First-principles data

Task: estimate the r2SCAN result for tetragonal MnCo2ZnN (No. 123).
Answer: plasma frequency 3.83 eV, rms Fermi velocity 3.42 ×10⁵ m/s, resistivity times mean free path 12.7 ×10⁻¹⁶ Ω m², lowest plasma frequency 3.15 eV, highest plasma frequency 4.91 eV and resistivity times mean free path along best axis 7.38 ×10⁻¹⁶ Ω m²

Task: estimate the r2SCAN result for rhombohedral Al2Ti5N3 (No. 166).
Answer: plasma frequency 2.90 eV, rms Fermi velocity 2.77 ×10⁵ m/s, resistivity times mean free path 17.6 ×10⁻¹⁶ Ω m², lowest plasma frequency 2.23 eV, highest plasma frequency 3.18 eV and resistivity times mean free path along best axis 14.6 ×10⁻¹⁶ Ω m²

Task: estimate the r2SCAN result for tetragonal Mg2Pd8As (No. 123).
Answer: plasma frequency 4.54 eV, rms Fermi velocity 5.22 ×10⁵ m/s, resistivity times mean free path 13.9 ×10⁻¹⁶ Ω m², lowest plasma frequency 4.44 eV, highest plasma frequency 4.59 eV and resistivity times mean free path along best axis 13.7 ×10⁻¹⁶ Ω m²

Task: estimate the r2SCAN result for hexagonal Hf6AlSn2 (No. 189).
Answer: plasma frequency 2.87 eV, rms Fermi velocity 3.78 ×10⁵ m/s, resistivity times mean free path 22.8 ×10⁻¹⁶ Ω m², lowest plasma frequency 1.97 eV, highest plasma frequency 4.11 eV and resistivity times mean free path along best axis 10.9 ×10⁻¹⁶ Ω m²

Q: What does r2SCAN give for monoclinic Sc4CoGa (No. 15)?
A: The plasma frequency is 1.99 eV, the rms Fermi velocity is 2.16 ×10⁵ m/s, the resistivity times mean free path is 28.5 ×10⁻¹⁶ Ω m², the lowest plasma frequency is 1.82 eV, the highest plasma frequency is 2.23 eV and the resistivity times mean free path along best axis is 23.7 ×10⁻¹⁶ Ω m².

Q: What does r2SCAN+rVV10 give for tetragonal Ta3Te2 (No. 139)?
A: The plasma frequency is 4.27 eV, the rms Fermi velocity is 5.98 ×10⁵ m/s, the resistivity times mean free path is 17.0 ×10⁻¹⁶ Ω m², the lowest plasma frequency is 1.76 eV, the highest plasma frequency is 5.08 eV and the resistivity times mean free path along best axis is 12.3 ×10⁻¹⁶ Ω m².

Task: estimate the r2SCAN result for tetragonal Pd2Ag6Au (No. 136).
Answer: plasma frequency 6.94 eV, rms Fermi velocity 10.7 ×10⁵ m/s, resistivity times mean free path 11.2 ×10⁻¹⁶ Ω m², lowest plasma frequency 6.79 eV, highest plasma frequency 7.01 eV and resistivity times mean free path along best axis 11.0 ×10⁻¹⁶ Ω m²

Task: estimate the r2SCAN result for tetragonal TiTaPt2 (No. 123).
Answer: plasma frequency 5.63 eV, rms Fermi velocity 5.28 ×10⁵ m/s, resistivity times mean free path 9.32 ×10⁻¹⁶ Ω m², lowest plasma frequency 5.12 eV, highest plasma frequency 6.52 eV and resistivity times mean free path along best axis 7.78 ×10⁻¹⁶ Ω m²

Task: estimate the r2SCAN+rVV10 result for orthorhombic TlAg2AsSe4 (No. 23).
Answer: plasma frequency 0.24 eV, rms Fermi velocity 1.87 ×10⁵ m/s, lowest plasma frequency 0.22 eV and highest plasma frequency 0.25 eV

Task: estimate the r2SCAN result for tetragonal Pd5Au2Bi (No. 139).
Answer: plasma frequency 4.18 eV, rms Fermi velocity 4.66 ×10⁵ m/s, resistivity times mean free path 14.4 ×10⁻¹⁶ Ω m², lowest plasma frequency 3.99 eV, highest plasma frequency 4.53 eV and resistivity times mean free path along best axis 13.0 ×10⁻¹⁶ Ω m²

Q: What does r2SCAN give for PdAu2 (C2/m)?
A: The plasma frequency is 6.39 eV, the rms Fermi velocity is 9.12 ×10⁵ m/s, the resistivity times mean free path is 11.5 ×10⁻¹⁶ Ω m², the lowest plasma frequency is 6.18 eV, the highest plasma frequency is 6.65 eV and the resistivity times mean free path along best axis is 10.6 ×10⁻¹⁶ Ω m².

Q: What does r2SCAN give for trigonal La3InAl2 (No. 164)?
A: The plasma frequency is 2.97 eV, the rms Fermi velocity is 5.74 ×10⁵ m/s, the resistivity times mean free path is 37.4 ×10⁻¹⁶ Ω m², the lowest plasma frequency is 2.54 eV, the highest plasma frequency is 3.16 eV and the resistivity times mean free path along best axis is 32.0 ×10⁻¹⁶ Ω m².

Q: What does r2SCAN give for BaAgIn4 (Cmcm)?
A: The plasma frequency is 4.20 eV, the rms Fermi velocity is 7.49 ×10⁵ m/s, the resistivity times mean free path is 22.8 ×10⁻¹⁶ Ω m², the lowest plasma frequency is 3.82 eV, the highest plasma frequency is 4.78 eV and the resistivity times mean free path along best axis is 18.4 ×10⁻¹⁶ Ω m².

Task: estimate the r2SCAN result for orthorhombic CaMg6In6 (No. 71).
Answer: plasma frequency 4.80 eV, rms Fermi velocity 8.15 ×10⁵ m/s, resistivity times mean free path 18.5 ×10⁻¹⁶ Ω m², lowest plasma frequency 4.06 eV, highest plasma frequency 5.13 eV and resistivity times mean free path along best axis 16.3 ×10⁻¹⁶ Ω m²

Task: estimate the r2SCAN result for orthorhombic CaPtAl2 (No. 63).
Answer: plasma frequency 4.76 eV, rms Fermi velocity 6.80 ×10⁵ m/s, resistivity times mean free path 15.4 ×10⁻¹⁶ Ω m², lowest plasma frequency 3.71 eV, highest plasma frequency 5.23 eV and resistivity times mean free path along best axis 13.2 ×10⁻¹⁶ Ω m²

Task: estimate the r2SCAN result for orthorhombic Y2Pd4Al3 (No. 64).
Answer: plasma frequency 3.28 eV, rms Fermi velocity 3.86 ×10⁵ m/s, resistivity times mean free path 19.4 ×10⁻¹⁶ Ω m², lowest plasma frequency 3.16 eV, highest plasma frequency 3.37 eV and resistivity times mean free path along best axis 18.4 ×10⁻¹⁶ Ω m²

Task: estimate the r2SCAN result for tetragonal CaScPt2Zn (No. 119).
Answer: plasma frequency 4.13 eV, rms Fermi velocity 5.70 ×10⁵ m/s, resistivity times mean free path 17.7 ×10⁻¹⁶ Ω m², lowest plasma frequency 3.79 eV, highest plasma frequency 4.73 eV and resistivity times mean free path along best axis 13.7 ×10⁻¹⁶ Ω m²

Task: estimate the r2SCAN result for hexagonal Ti2Cu3Si (No. 194).
Answer: plasma frequency 3.36 eV, rms Fermi velocity 3.68 ×10⁵ m/s, resistivity times mean free path 16.7 ×10⁻¹⁶ Ω m², lowest plasma frequency 3.10 eV, highest plasma frequency 3.82 eV and resistivity times mean free path along best axis 12.7 ×10⁻¹⁶ Ω m²

Task: estimate the r2SCAN result for tetragonal Ti5Fe4Au (No. 123).
Answer: plasma frequency 3.73 eV, rms Fermi velocity 3.45 ×10⁵ m/s, resistivity times mean free path 14.3 ×10⁻¹⁶ Ω m², lowest plasma frequency 0.94 eV, highest plasma frequency 4.52 eV and resistivity times mean free path along best axis 9.87 ×10⁻¹⁶ Ω m²

Task: estimate the r2SCAN result for monoclinic Sc6SbAs2Te3 (No. 12).
Answer: plasma frequency 2.61 eV, rms Fermi velocity 3.92 ×10⁵ m/s, resistivity times mean free path 30.3 ×10⁻¹⁶ Ω m², lowest plasma frequency 2.03 eV, highest plasma frequency 3.17 eV and resistivity times mean free path along best axis 20.9 ×10⁻¹⁶ Ω m²

Q: What does r2SCAN+rVV10 give for rhombohedral KPdSb2 (No. 160)?
A: The plasma frequency is 3.51 eV, the rms Fermi velocity is 7.04 ×10⁵ m/s, the resistivity times mean free path is 28.5 ×10⁻¹⁶ Ω m², the lowest plasma frequency is 1.16 eV, the highest plasma frequency is 4.22 eV and the resistivity times mean free path along best axis is 19.8 ×10⁻¹⁶ Ω m².

Task: estimate the r2SCAN result for Zr2CS MAX phase.
Answer: plasma frequency 3.27 eV, rms Fermi velocity 6.03 ×10⁵ m/s, resistivity times mean free path 29.9 ×10⁻¹⁶ Ω m², lowest plasma frequency 2.55 eV, highest plasma frequency 3.57 eV and resistivity times mean free path along best axis 25.4 ×10⁻¹⁶ Ω m²

Task: estimate the r2SCAN result for monoclinic Nb2NiGe2 (No. 12).
Answer: plasma frequency 2.15 eV, rms Fermi velocity 3.75 ×10⁵ m/s, resistivity times mean free path 42.0 ×10⁻¹⁶ Ω m², lowest plasma frequency 2.08 eV, highest plasma frequency 2.26 eV and resistivity times mean free path along best axis 39.1 ×10⁻¹⁶ Ω m²

Task: estimate the r2SCAN result for trigonal Mg3Cu2 (No. 164).
Answer: plasma frequency 7.14 eV, rms Fermi velocity 8.81 ×10⁵ m/s, resistivity times mean free path 9.02 ×10⁻¹⁶ Ω m², lowest plasma frequency 7.12 eV, highest plasma frequency 7.16 eV and resistivity times mean free path along best axis 8.75 ×10⁻¹⁶ Ω m²